Calculated properties

formula & space group & system & theory & remark & result \\
\hline
saturated AlN(10$\bar{1}$0) with one Al–NH$_2$ bond per topmost Al and one N–H bond per topmost N & - & band of the rock of NH2 bonded to Al and Hf (one mode per cell) at the reacting site after the step N-H* + HfCl4 → N-HfCl3* + HCl, 0.9 nm² per periodic cell & HSE06-D3(BJ) & not checked against measurements; this method's intensities are noisy here, and weak ones by twofold or more; the product may have lower forms; less sure, as it couples to atoms that were held & IR intensity per cell with the field normal to the surface 0.3 km/mol \\
TaI$_2$ adsorbed on Al-terminated Al$_3$Ta(110) precovered with 9.3 C per nm² & - & slab cell with a surface area of 1.4 nm² & rev-vdW-DF2 & this method missed its lab check on clean surfaces; the surface itself rearranges; the layer rearranges into a lower form than its reference; a pose with a barely broken bond is lower; an adsorbed state may be short-lived; the layer has a lower arrangement that the search missed; the search may have missed a lower arrangement of the layer; may include a further rebuilding of the surface & formation energy with Ta(s), HI(g) and H$_2$(g) as reference states -4.37 eV \\
Q³ α-cristobalite SiO$_2$(101) surface (4.9 SiOH nm⁻²) & - & band of the symmetric C-H stretch of CH3 bonded to C (3 modes per cell) at the reacting site after the step O-H* + Hf(OEt)4 → O-Hf(OEt)3* + EtOH, 1.6 nm² per periodic cell & r²SCAN+rVV10 & the product may have lower forms & mean length of the bonds involved in the stretch 1.094 Å; longitudinal interatomic force constant (Cartesian IFC) of the bond 29.7 eV/Å² \\
a Ga dangling bond (backed by two As and one O) with added NH2 near the interface of Al2O3 on cation-terminated In0.5Ga0.5As(001) & - & 0.4 Å into the In0.5Ga0.5As from interface 1, the upper cation-terminated (001) face of In0.5Ga0.5As against Al2O3 & HISS & one site in one model; shallow levels aren't counted; a lower structure may be missing & charge state with the lowest formation energy at every Fermi level in the In$_{0.5}$Ga$_{0.5}$As gap 0.00 e \\
OH-terminated 4H-SiC(0001), one OH per outermost Si atom & - & ordered monolayer of the aminosilane C15H36N2Si (O-H* + R-SiMe2(NMe2) → O-SiMe2R* + HNMe2, R = 11-aminoundecyl) & r²SCAN+rVV10 on rev-vdW-DF2 geometries & not checked against measurements; on the hexagonally stacked one of this polytype's two terraces; a small difference, which magnifies errors & differential reaction energy per molecule from 2.04 to 2.44 molecules/nm² (negative = favorable) 0.1 eV; differential reaction energy per molecule from 2.44 to 3.05 molecules/nm² (negative = favorable) -1.2 eV \\
bare GaN(10$\bar{1}$0) surface & - & Si atom (bonded to 3 C and Cl) of intact adsorbed SiMe3Cl, at a coverage of 1.01/nm² & HSE06 ΔSCF on r²SCAN+rVV10 geometries & not checked against measurements; at best metastable, as a reacted form is lower & Si 2p3/2 photoelectron line shift in binding energy, with Si coordinated to 3 C and one Cl in TMCS vapor set to zero -0.10 eV \\
OsAl & Pm$\bar{3}$m & Ti dissolved, rich limits from the elemental reference phases or the onset of spontaneous vacancy formation, neglecting secondary compound phases & RPBE on r²SCAN geometries & the same calculation in r2SCAN missed its lab check & activation energy for Al-vacancy-mediated diffusion at equilibrium under Os-rich conditions, referenced to the most stable site 6.16 eV; Al-rich equilibrium activation enthalpy of diffusion via V_Al, with its most stable site as the zero of energy 6.97 eV \\
Pca2₁ Hf$_{0.5}$Zr$_{0.5}$O$_2$ with 12.5% Ga on cation sites, compensated by vacancies on 3.12% of O sites & - & (001) film, 0% biaxial strain, Hf$_{14}$Zr$_{14}$Ga$_4$O$_{62}$ SQS cell, homogeneous polarization switching via Pbcm with O crossing the cation planes & HSE06 on r²SCAN+rVV10 geometries & includes an atom's hop to another site & theoretical E$_g$ (at the transition state) 5.09 eV \\
a bilayer of boron phosphide on MoSSe (S-Mo-Se from the bottom) sliding from AbA Bc to AbA Ca stacking & - & sites lettered from the bottom, anions in capitals, strained to a common lattice & optB86b-vdW & not checked against measurements & lattice constant 3.218 Å \\
amorphous InGaZnO$_4$ generated with a cooling rate of 270 K/ps & - & H atom (neighbours Zn at 1.63 Å (which has 3 O), Zn at 1.68 Å (4 O); nearest O at 2.56 and 2.79 Å) at an O vacancy holding one H (charge 0; as H on metal; the missing O was bonded to 2 In and 2 Zn; nearest metals Zn at 1.7 Å, Zn at 1.8 Å, Ga at 2.7 Å, In at 2.7 Å and Ga at 3.3 Å) & LAK on r²SCAN geometries & not checked against measurements; a learned potential made the glass; it may ionize in a larger cell; this form is never the stable one in HSE06 & A$_{iso}$(¹H) 8.1 MHz; A$_{min}$(¹H) (hyperfine principal value of smallest magnitude) 7.2 MHz; second-strongest principal hyperfine coupling to the hydrogen-1 nucleus 7.4 MHz; A$_{max}$(¹H) (hyperfine principal value of largest magnitude) 9.5 MHz \\
Si$_{32}$C$_{16}$O$_{48}$H$_{32}$ supercell representing OSG (SiCOH) with one CH$_2$ bridge per three oxygen bridges & - & reaction Si-O + H2S → Si-SH + H-O of one molecule with one Si-O bond, at a typical Si–O–Si linkage of 133°, breaking bond 1.62 Å, target Si bonded to 3 O and 1 C, leaving O to 2 Si & PBE0-D3(BJ) on r²SCAN+rVV10 geometries & the glass is a bond-switching model & theoretical Γ-point band gap of the cell before the molecule is introduced 7.17 eV; theoretical Γ–Γ gap of the periodic cell at the reactant-complex geometry 7.12 eV \\
gaseous ZrCl(OEt) & - & name: chloro(ethoxo)zirconium & G0W0@ωB97X-D3(BJ)//ωB97X-D3(BJ) & not checked against measurements; a ground state's spin is unsure & electron binding energy of occupied level 7, numbered downward from the highest with degenerate levels taken together 14.8 eV; electron binding energy of occupied level 8, numbered downward from the highest with degenerate levels taken together 16.1 eV; electron binding energy of occupied level 9, numbered downward from the highest with degenerate levels taken together 16.5 eV; electron binding energy of occupied level 10, numbered downward from the highest with degenerate levels taken together 20.6 eV; electron binding energy of occupied level 11, numbered downward from the highest with degenerate levels taken together 23.7 eV; electron binding energy of occupied level 12, numbered downward from the highest with degenerate levels taken together 24.1 eV \\
freestanding (001)-oriented ZrO$_2$ thin film 6 cation layers thick, cut from the ferroelectric orthorhombic Pca2_1 phase & - & polar axis c, positive face has 1 O swapped out for N and negative face gains an equal number of H⁺ per 27 Å² cell & r²SCAN+rVV10 & not checked against measurements; rough, as the bare film leaves this phase & reaction energy per pair of surface charges added to the bare film, consuming NH$_3$ and releasing H$_2$O (negative = favorable) 2.746 eV \\
amorphous Ga-Zn-O with Ga:Zn = 1:1 & - & O atom (bonded to 2 Ga and 1 Zn; 3.09 Å from the defect) at an O vacancy (charge 0; the missing O was bonded to 3 Ga; nearest metals Ga at 1.5 Å, Ga at 1.9 Å, Ga at 2.1 Å, Zn at 3.2 Å and Zn at 3.6 Å) & r²SCAN & not checked against measurements; a learned potential made the glass; includes a lasting rearrangement of the glass; with the core hole its sign may differ & initial-state O 1s core-level binding energy shift relative to the O average in the defect-free film -0.44 eV; O 1s BE shift (initial state only, same atom, defective minus pristine) -0.22 eV \\
baddeleyite-type HfO$_2$ & - & Rh$_{Hf}$ center, charge +1, spin 1, about C1 symmetry, nucleus: O with 1 Rh at 2.03 Å and 3 Hf at 2.17 to 2.30 Å, 2.03 Å from the atom with the most spin & r²SCAN on HSE06 geometries & in a test radical the isotropic part was over 25% off the all-electron value & ¹⁷O hyperfine coupling (A$_{xx}$ + A$_{yy}$ + A$_{zz}$)/3 -1.87 MHz; anisotropic part b of the ¹⁷O hyperfine interaction (A∥ = a$_{iso}$ + 2b) 2.52 MHz \\
ScAl & Pm$\bar{3}$m & Ti$_{Sc}$ center & RPBE on r²SCAN geometries & not checked against measurements & dissolution energy of Ti with elemental bulk Ti and Sc as reference states 0.54 eV \\
amorphous In-Ga-Zn oxide (In:Ga:Zn = 1:4:1) & - & O atom (bonded to 2 Ga and 1 Zn; 3.80 Å from the defect) at interstitial H (charge -1; as a hydroxyl; nearest metals Zn at 2.4 Å, Ga at 2.5 Å, In at 2.6 Å, Zn at 2.7 Å and Zn at 2.7 Å) & LAK on r²SCAN geometries & such values missed their lab check; a learned potential made the glass; it may ionize in a larger cell; metals trap two of the electrons, and in HSE06 such forms are almost never as stable as charge +1 & ¹⁷O QCC (C_Q) 4.18 MHz \\
zinc-blende InP & F-43m & Ga on P's site, charge -1, spin 1/2, about C1 symmetry, nucleus: P with 4 In at 2.56 to 2.57 Å, 4.24 Å from the atom with the most spin & HSE & - & spin-up minus spin-down electron count in the atom's Voronoi cell 0.056 electrons; site-projected net spin of s character (PAW sphere) 0.003 electrons; PAW-sphere p spin population of the atom 0.028 electrons; N$_d$↑ − N$_d$↓ in the atom's PAW sphere 0.001 electrons \\
amorphous In-Ga oxide (In:Ga = 1:2) & - & O atom (bonded to 3 Ga; 2.92 Å from the defect) at an O vacancy (charge 0; the missing O was bonded to 3 Ga; nearest metals Ga at 1.6 Å, Ga at 1.7 Å, Ga at 2.3 Å, Ga at 2.9 Å and Ga at 3.1 Å) & r²SCAN & such values missed their lab check; a learned potential made the glass & ¹⁷O QCC (C_Q) 4.85 MHz; asymmetry η$_Q$ of the quadrupole coupling tensor 0.37 \\
Si2N2O & Cmc21 & Co on Si's site, charge 0, spin 5/2, about C1 symmetry, nucleus: N with 2 Si at 1.70 to 1.71 Å and 1 Co at 1.83 Å, 1.83 Å from the atom with the most spin & PBEsol on HSE06 geometries & - & ¹⁴N isotropic hyperfine coupling constant 7.58 MHz; ¹⁴N dipolar HFCC A$_{dip}$ (A∥ = A$_{iso}$ + 2A_dip) -1.82 MHz; C$_Q$(¹⁴N) -0.58 MHz; spin-up minus spin-down electron count in the atom's Voronoi cell 0.397 electrons \\
amorphous oxide with a metal composition of In:Ga:Zn = 10:1:1 & - & O atom (of a hydroxyl; neighbours In at 2.20 Å (which has 4 O), Zn at 2.30 Å (5 O), In at 2.37 Å (6 O); H at 0.976 Å; 0.98 Å from the defect) at interstitial H (charge -1; as a hydroxyl; nearest metals Ga at 2.7 Å, Zn at 2.7 Å, In at 2.8 Å, In at 3.0 Å and In at 3.2 Å) & HSE06 ΔSCF on r²SCAN geometries & a learned potential made the glass; it may ionize in a larger cell; metals trap two of the electrons, and in HSE06 such forms are almost never as stable as charge +1; includes a lasting rearrangement of the glass; without the cell's charged background, about 0.2 eV higher per unit of positive charge & O 1s chemical shift in binding energy, referenced to the average of all O sites in the defect-free film 0.89 eV \\
A-type La$_2$O$_3$ & - & Sb$_{La}$ center, total magnetization (μB): 0 for q = +2, 1 for q = +1, metastable minimum for q = +1 & HSE06 + one-dimensional multiphonon theory & one charge is never the lowest (negative U); one vibration describes it poorly; from an extrapolated curve; other routes probably dominate; depends on where the coupling is taken; such values missed their lab check badly, and real capture can be far faster & direct non-radiative multiphonon capture cross-section for electrons at 300 K, defect initially in charge state +2 3.5e-15 cm²; direct non-radiative multiphonon capture cross-section for electrons at 150 K, defect initially in charge state +2 5.8e-15 cm²; direct non-radiative multiphonon capture cross-section for electrons at 450 K, defect initially in charge state +2 2.7e-15 cm²; nonradiative electron capture coefficient at 300 K, direct multiphonon emission, for a center initially in charge state +2 4e-08 cm³/s; apparent activation energy for thermally activated electron capture, from σ$_n$(T) near 300 K, capture at charge +2 -0.02 eV \\
H/Ge(110) at a coverage of one H on every top-layer Ge atom & - & etch step (*Ge)(*GeH)2GeI + HI(g) → (*GeH)2GeI2 + *GeH (HI breaking the Ge-Ge back bond), A$_{cell}$ = 1.36 nm² & r²SCAN+rVV10 & - & zero-point energy correction to the adsorption energy prior to reaction 0.02 eV \\
wurtzite Al$_{0.67}$Sc$_{0.33}$N(0001) capacitor with short-circuited Mo(110) electrodes & - & 8 cation planes thick, ordered alloy with zigzag chains of the rarer cation, bcc Mo strained to fit the film, abrupt single-domain model, with Al in place of the metal of the electrode's first plane at its top interface, polarized away from the top interface & r²SCAN+rVV10 & not checked against measurements; an electrode reconstructed & shift of the top interface's electron barrier from the unmodified interface's -0.32 eV \\